Calculated properties

When PtCu₅Au₄ in P4/mmm is calculated with r2SCAN, the stiffness matrix element C11 is 214 GPa, the stiffness matrix element C12 is 141 GPa, the stiffness matrix element C13 is 158 GPa, the stiffness matrix element C33 is 178 GPa, the stiffness matrix element C44 is 72.2 GPa and the stiffness matrix element C66 is 47.1 GPa.
When (NH₄)₂Nd₂(CO₃)(C₂O₄)₃·2H₂O in P1̄ is calculated with r2SCAN+rVV10, the stiffness matrix element C11 is 51.7 GPa, the stiffness matrix element C12 is 23.1 GPa, the stiffness matrix element C13 is 21.2 GPa, the stiffness matrix element C22 is 54.7 GPa, the stiffness matrix element C23 is 48.8 GPa and the stiffness matrix element C33 is 88.6 GPa.
We ran r2SCAN on Mg₃Zn₃Al₈ in Immm and found that its stiffness matrix element C11 is 104 GPa, its stiffness matrix element C12 is 71.6 GPa, its stiffness matrix element C13 is 48.3 GPa, its stiffness matrix element C22 is 87.6 GPa, its stiffness matrix element C23 is 44.7 GPa and its stiffness matrix element C33 is 92.5 GPa.
When V₂O₂F₃ in P1̄ is calculated with r2SCAN+U, the stiffness matrix element C44 is 41.0 GPa, the stiffness matrix element C55 is 41.2 GPa, the stiffness matrix element C66 is 121 GPa, the stiffness matrix element C14 is -9.3 GPa, the stiffness matrix element C15 is -9.7 GPa and the stiffness matrix element C16 is 6.3 GPa.
We ran r2SCAN on W₂CoIr₅ in Amm2 and found that its stiffness matrix element C11 is 625 GPa, its stiffness matrix element C12 is 192 GPa, its stiffness matrix element C13 is 230 GPa, its stiffness matrix element C22 is 653 GPa, its stiffness matrix element C23 is 195 GPa and its stiffness matrix element C33 is 609 GPa.
We ran r2SCAN on RbCuC₂ in P4₂/mmc and found that its stiffness matrix element C11 is 173 GPa, its stiffness matrix element C12 is 4.2 GPa, its stiffness matrix element C13 is 8.5 GPa, its stiffness matrix element C33 is 18.3 GPa, its stiffness matrix element C44 is 3.2 GPa and its stiffness matrix element C66 is 1.7 GPa.
When Ca2AgZnN in P21/m is calculated with r2SCAN, the stiffness matrix element C44 is 35.4 GPa, the stiffness matrix element C55 is 28.3 GPa, the stiffness matrix element C66 is 21.9 GPa, the stiffness matrix element C15 is 3.3 GPa, the stiffness matrix element C25 is -11.1 GPa and the stiffness matrix element C35 is 19.2 GPa.
When bradleyite (Na₃Mg(CO₃)(PO₄)) is calculated with r2SCAN, the stiffness matrix element C11 is 110 GPa, the stiffness matrix element C12 is 24.5 GPa, the stiffness matrix element C13 is 50.1 GPa, the stiffness matrix element C22 is 127 GPa, the stiffness matrix element C23 is 51.9 GPa and the stiffness matrix element C33 is 154 GPa.
When haydeeite (Cu₃Mg(OH)₆Cl₂) is calculated with r2SCAN+rVV10, the stiffness matrix element C11 is 116 GPa, the stiffness matrix element C12 is 39.5 GPa, the stiffness matrix element C13 is 25.8 GPa, the stiffness matrix element C33 is 68.8 GPa, the stiffness matrix element C44 is 21.4 GPa and the stiffness matrix element C14 is -0.7 GPa.
When NaVO(AsO₄) in P2₁/c is calculated with r2SCAN+U, the stiffness matrix element C11 is 132 GPa, the stiffness matrix element C12 is 54.9 GPa, the stiffness matrix element C13 is 50.5 GPa, the stiffness matrix element C22 is 214 GPa, the stiffness matrix element C23 is 59.0 GPa and the stiffness matrix element C33 is 156 GPa.
We ran r2SCAN on Cu₂NiGe in I4/mmm and found that its stiffness matrix element C11 is 207 GPa, its stiffness matrix element C12 is 177 GPa, its stiffness matrix element C13 is 128 GPa, its stiffness matrix element C33 is 219 GPa, its stiffness matrix element C44 is 62.9 GPa and its stiffness matrix element C66 is 102 GPa.
When BeSnAsP in Cc is calculated with r2SCAN, the stiffness matrix element C44 is 61.9 GPa, the stiffness matrix element C55 is 62.1 GPa, the stiffness matrix element C66 is 36.4 GPa, the stiffness matrix element C15 is -0.8 GPa, the stiffness matrix element C25 is 0.8 GPa and the stiffness matrix element C35 is -0.3 GPa.
When C₂₂H₃₂N₂O₅ in P1 is calculated with r2SCAN+rVV10, the stiffness matrix element C11 is 32.4 GPa, the stiffness matrix element C12 is 3.4 GPa, the stiffness matrix element C13 is 5.6 GPa, the stiffness matrix element C22 is 20.4 GPa, the stiffness matrix element C23 is 7.4 GPa and the stiffness matrix element C33 is 15.2 GPa.
We ran r2SCAN on neodymium sulfate in C2/c and found that its stiffness matrix element C46 is -4.4 GPa.
When C₆H₆AgNO₃S in P2₁/c is calculated with r2SCAN+rVV10, the stiffness matrix element C46 is 1.1 GPa.
We ran r2SCAN on IrAg₂Zn₈ in Immm and found that its stiffness matrix element C44 is 54.7 GPa, its stiffness matrix element C55 is 60.0 GPa and its stiffness matrix element C66 is 16.7 GPa.
When Ba₂ZnSbN in P2₁/m is calculated with r2SCAN+rVV10, the stiffness matrix element C44 is 29.6 GPa, the stiffness matrix element C55 is 21.8 GPa, the stiffness matrix element C66 is 22.3 GPa, the stiffness matrix element C15 is 3.8 GPa, the stiffness matrix element C25 is 0.6 GPa and the stiffness matrix element C35 is 6.0 GPa.
We ran r2SCAN on La4SnSi3 in Cm and found that its stiffness matrix element C44 is 61.2 GPa, its stiffness matrix element C55 is 46.7 GPa, its stiffness matrix element C66 is 41.5 GPa, its stiffness matrix element C15 is 3.8 GPa, its stiffness matrix element C25 is -4.0 GPa and its stiffness matrix element C35 is -1.7 GPa.
When V₃Ru in Cmcm is calculated with r2SCAN, the stiffness matrix element C44 is 144 GPa, the stiffness matrix element C55 is 72.1 GPa and the stiffness matrix element C66 is 74.2 GPa.
We ran r2SCAN on wolframite-type ScTaO4 in P2/c and found that its stiffness matrix element C11 is 293 GPa, its stiffness matrix element C12 is 157 GPa, its stiffness matrix element C13 is 158 GPa, its stiffness matrix element C22 is 265 GPa, its stiffness matrix element C23 is 105 GPa and its stiffness matrix element C33 is 326 GPa.
When CaRhPdP2 in I-4m2 is calculated with r2SCAN, the stiffness matrix element C11 is 198 GPa, the stiffness matrix element C12 is 80.4 GPa, the stiffness matrix element C13 is 110 GPa, the stiffness matrix element C33 is 241 GPa, the stiffness matrix element C44 is 66.7 GPa and the stiffness matrix element C66 is 17.9 GPa.
When barium oxalate in P1̄ is calculated with r2SCAN, the stiffness matrix element C24 is 14.1 GPa, the stiffness matrix element C25 is -11.1 GPa, the stiffness matrix element C26 is 4.5 GPa, the stiffness matrix element C34 is 21.8 GPa, the stiffness matrix element C35 is -6.4 GPa and the stiffness matrix element C36 is -2.7 GPa.
We ran r2SCAN+rVV10 on Ca2GeS4 in Pnma and found that its stiffness matrix element C44 is 23.4 GPa, its stiffness matrix element C55 is 22.8 GPa and its stiffness matrix element C66 is 17.2 GPa.
When Co₄Al₁₃ in C2/m is calculated with r2SCAN, the stiffness matrix element C46 is 3.1 GPa.
We ran r2SCAN on Y₃Ga₈ in C2/m and found that its stiffness matrix element C11 is 199 GPa, its stiffness matrix element C12 is 43.7 GPa, its stiffness matrix element C13 is 38.4 GPa, its stiffness matrix element C22 is 130 GPa, its stiffness matrix element C23 is 52.0 GPa and its stiffness matrix element C33 is 140 GPa.
When LaMg₂Ni₃ in P6/mmm is calculated with r2SCAN, the stiffness matrix element C11 is 156 GPa, the stiffness matrix element C12 is 64.6 GPa, the stiffness matrix element C13 is 43.2 GPa, the stiffness matrix element C33 is 130 GPa and the stiffness matrix element C44 is 33.7 GPa.
When C₈H₉NS in P2₁/c is calculated with r2SCAN+rVV10, the stiffness matrix element C46 is -2.5 GPa.
We ran r2SCAN on Pd₂Au₃Sn₂ in C2/m and found that its stiffness matrix element C46 is 9.5 GPa.
We ran r2SCAN on LiCeGe₂ in Pnma and found that its stiffness matrix element C11 is 71.4 GPa, its stiffness matrix element C12 is 36.9 GPa, its stiffness matrix element C13 is 32.0 GPa, its stiffness matrix element C22 is 142 GPa, its stiffness matrix element C23 is 29.9 GPa and its stiffness matrix element C33 is 120 GPa.
We ran r2SCAN on La₄CuO₇ in C2/m and found that its stiffness matrix element C11 is 218 GPa, its stiffness matrix element C12 is 129 GPa, its stiffness matrix element C13 is 87.4 GPa, its stiffness matrix element C22 is 230 GPa, its stiffness matrix element C23 is 71.2 GPa and its stiffness matrix element C33 is 166 GPa.
When ScZr₂Ag in P4mm is calculated with r2SCAN, the stiffness matrix element C11 is 149 GPa, the stiffness matrix element C12 is 36.8 GPa, the stiffness matrix element C13 is 74.3 GPa, the stiffness matrix element C33 is 116 GPa, the stiffness matrix element C44 is 58.5 GPa and the stiffness matrix element C66 is 26.9 GPa.
We ran r2SCAN on La4Ga2O in I4/mmm and found that its stiffness matrix element C11 is 123 GPa, its stiffness matrix element C12 is 37.8 GPa, its stiffness matrix element C13 is 38.4 GPa, its stiffness matrix element C33 is 74.5 GPa, its stiffness matrix element C44 is 16.0 GPa and its stiffness matrix element C66 is 35.2 GPa.